DFT results

Calculations on dissociation of adsorbed SiH3CH3 into SiH2CH3* and H* on the Ru/Si-terminated (110) surface of CsCl-type RuSi at an extra Si precoverage of 14.4 nm⁻² (in-plane cell area 0.97 nm²) with harmonic transition-state theory on rev-vdW-DF2 (remark: this method missed its lab check on clean surfaces' barriers) yield a log10(k_f/s⁻¹) at 200 °C of 3.7, a log10(k_f/s⁻¹) at 300 °C of 5.0, a log10(k_f/s⁻¹) at 400 °C of 5.9 and a log10 of the fraction of gas-phase collisions with the surface that lead to reaction at 300 °C of -7.4.

Calculations on a defect pair of the oxygen vacancy and aluminum at the titanium position (V(O)–Al(Ti)) in rutile titanium dioxide (charge +1, atom: Ti with 5 O at 1.77 to 1.97 Å, 2.2 Å from the defect) with HSE06 ΔSCF on r²SCAN geometries (remark: such values missed their lab check, which had only other elements) yield a ΔE_B(Ti 2p) relative to the perfect crystal of -0.33 eV.

Calculations on F on O's site next to Ga on Zr's site in monoclinic ZrO2 in P21/c (charge -1, spin 1/2, on the O site with 3 Zr at a mean 2.09 Å, about C1 symmetry, nucleus: Zr with 7 O at 2.03 to 2.30 Å, 3.44 Å from the atom with the most spin) with r²SCAN on HSE06 geometries (remark: this charge is never the stable one) yield a C_Q(⁹¹Zr) of -29.3 MHz and a site spin magnetisation (Voronoi-cell integration) of 0.020 electrons.

Calculations on a Ga atom (bonded to 4 O; to 5 O without the defect; 2.19 Å from the defect) at an O vacancy holding two H (charge 0; as two H on metals; the missing O was bonded to 3 Ga; nearest metals Ga at 1.9 Å, Ga at 2.2 Å, Ga at 2.6 Å, Ga at 2.7 Å and Ga at 2.9 Å) in amorphous Ga2O3 with r2SCAN (remark: not checked against measurements; a learned potential made the glass; with the core hole its sign may differ) yield an initial-state chemical shift of the Ga 1s binding energy from its mean in the defect-free film of 0.42 eV and an initial-state Ga 1s core-level binding energy shift relative to the same atom in the defect-free structure of 0.43 eV.